Computed values

GGA-PBEsol run on tetragonal Ag1 Cd2 Pd5 (space group I4/mmm) (remark: doubtful: the cell and its end members may not have kept one structure) finished: E_mix (ref. Ag3Cd and Pd3Cd, both Pm-3m) = -31.03 meV atom⁻¹
GGA-PBEsol run on orthorhombic Ag3 Cd2 Pd3 (space group Fmmm) (remark: doubtful: the cell and its end members may not have kept one structure) finished: E_mix (ref. Ag3Cd and Pd3Cd, both Pm-3m) = -81.50 meV atom⁻¹